First-principles data

| crystal | symmetry | case | theory | result |
|---|---|---|---|---|
| AgCd | Pm-3m, No. 221 | - | DFT-PBE | density of states N(E) averaged over approximately EF ± 0.2 eV 0.261 states/eV per atom; mean Fermi velocity ⟨vF⟩ 14.45 10⁵ m/s; free-carrier plasma energy averaged over all directions 8.985 eV; direction-averaged ρλ 9.282 10⁻¹⁶ Ω m² |
| AgCu2Ir | P2/m, No. 10 | - | DFT (LDA) | density of states N(E) averaged over approximately EF ± 0.2 eV 0.751 states/eV per atom; mean Fermi velocity ⟨vF⟩ 3.815 10⁵ m/s |
| GePb4Sn3 | P2, No. 3 | under uniaxial strain of +2% in the [001] direction, other dimensions fixed | DFT (LDA) | density of states N(E) averaged over approximately EF ± 0.2 eV 0.129 states/eV per atom; total energy per atom referenced to zero strain 2.460 meV per atom; uniaxial stress (tension positive) 1.178 GPa |
| HfTa | Cmmm | - | LDA (VWN) | density of states N(E) averaged over approximately EF ± 0.2 eV 1.704 states/eV per atom |
| NbSSe3W | P3m1, No. 156 | biaxially strained by +2% in the (0001) plane, cell otherwise fixed | vdW-DF | density of states N(E) averaged over approximately EF ± 0.2 eV 0.527 states/eV per atom |
| ReS4W | Pm, No. 6 | +1.5% strain applied along the [100] axis | PBE+D3(BJ) | density of states N(E) averaged over approximately EF ± 0.2 eV 0.443 states/eV per atom; total energy per atom referenced to zero strain 1.783 meV per atom; uniaxial stress (tension positive) 2.114 GPa |
| ClHOTi | Pmm2, No. 25 | - | BLYP | density of states N(E) averaged over approximately EF ± 0.2 eV 0.312 states/eV per atom; mean Fermi velocity ⟨vF⟩ 2.251 10⁵ m/s; spin polarisation in the vicinity of the Fermi level 41.41 %; maximum spin magnetic moment on a single atom 1.437 μ_B |
| Zr2Ti3N5 | R-3m | +4.5% shear strain between [0001] and [1-100] | DFT (LDA) | density of states N(E) averaged over approximately EF ± 0.2 eV 0.372 states/eV per atom; total energy per atom referenced to zero strain 14.53 meV per atom; shearing stress (τ) 10.34 GPa |